Simulation summary

Crystal; Symmetry; Theory; Remark; Result
Pd3Se4Tl2; Fmmm; DFT (r2SCAN); -; "theoretical density 7.80 g/cm³; decomposition energy (negative if stable) 6 meV per atom; crystal binding energy relative to isolated atoms 3.39 eV per atom"
Mn3WO6; R-3; DFT (r2SCAN); without LO-TO splitting; ω_max(Γ) 783 cm-1